VCrCo6 in P-6m2, hexagonal by r2SCAN meta-GGA → bulk modulus 286 GPa
SnO2 in C2/m, monoclinic by r2SCAN meta-GGA → bulk modulus 140 GPa [experimental value: SnO2 (rutile, P42/mnm): bulk modulus = 211.73 GPa (298 K, isothermal, Hill average from single-crystal constants, ultrasonic pulse)]
Na2PdCl6 in R-3, rhombohedral by vdW-DF-cx → bulk modulus 20 GPa
MgGa2SiN4 in Pmm2, orthorhombic by r2SCAN meta-GGA → bulk modulus 183 GPa
LiVOsSn in F-43m, on the lattice of LiNbOsSn by r2SCAN meta-GGA → bulk modulus 124 GPa
Ti2Fe3Co2 in Cm, monoclinic by MACE-MPA-0 (machine-learned potential) → bulk modulus 180 GPa
HfTi2B4 in Immm by MACE-MPA-0 (machine-learned potential) → bulk modulus 227 GPa
V2Pt3 in Cmcm, orthorhombic by DFT (PBEsol) → bulk modulus 264 GPa
Sr2NaO2I in R-3m, rhombohedral by DFT (PBEsol) → bulk modulus 45 GPa
ordered ZnSnP1.5Sb0.5 in C2, monoclinic by MACE-MPA-0 (machine-learned potential) → bulk modulus 63 GPa
BaTiSe3 in P3m1, trigonal by DFT (PBEsol) → bulk modulus 56 GPa
Mn2IrRh2PtAl2 in P-4m2, tetragonal by DFT (PBEsol) → bulk modulus 219 GPa
Mo3CAs in Cmcm, orthorhombic by DFT (PBEsol) → bulk modulus 239 GPa
Nb3MoC4 in R-3m, rhombohedral by r2SCAN meta-GGA → bulk modulus 320 GPa
IrAl2BiO8 in Cmmm, orthorhombic by SevenNet-l3i5 (machine-learned potential) → bulk modulus 180 GPa
CsLi2Cl3 in P-4m2, on the lattice of CsLi2Br3 by AM05 → bulk modulus 9 GPa
SrLaRu2Ge2 in P4mm by HSE06 hybrid DFT → bulk modulus 51 GPa
Ti3TaZn2C2 in P3m1, trigonal by r2SCAN meta-GGA → bulk modulus 144 GPa
CrRu8 in I4/mmm by PET-OMat-S (machine-learned potential) → bulk modulus 272 GPa
CoNiAg2 in P-6m2, hexagonal by r2SCAN meta-GGA → bulk modulus 134 GPa
BeCd2SSe2 in Imm2, orthorhombic by PET-OMAD-S (machine-learned potential) → bulk modulus 62 GPa
MnNi5 in P-62m, hexagonal by PET-OMat-S (machine-learned potential) → bulk modulus 106 GPa
MgHfPtZn in P-42m, tetragonal by DFT (PBEsol) → bulk modulus 130 GPa
ZrRuFePb in F-43m, cubic by r2SCAN meta-GGA → bulk modulus 181 GPa